First-principles data

According to GGA-PBE, the (110) face of stishovite (SiO$_2$) in P4$_2$/mnm, #136 (8.8 Å film) has a VBM depth below vacuum of 7.65 eV. Experimentally, SiO2 (amorphous) has an ionisation energy of 9.4 eV.